Simulation summary

[PBEsol] yttrium-doped tetragonal HfO2 (space group P42/nmc) with Y on 6.25% of its cation sites and compensating vacancies on 1.56% of its O sites, on a (001) polar-phase template at +3% epitaxial strain, in its own energetically favored orientation, one Hf30Y2O63 quasirandom configuration (remark: the same calculation in r2SCAN+rVV10 missed its lab check; the tetragonal cell is distorted, and is tetragonal only on average): mean static relative permittivity at constant strain = 30.2, out-of-plane static dielectric constant (constant strain, c axis in plane) = 28.6, smallest principal value of ε_r^S (static) = 18.1, ε_2^S (static, ε_1^S ≤ ε_2^S ≤ ε_3^S, principal values) = 28.4, largest principal static relative permittivity ε^S = 44.1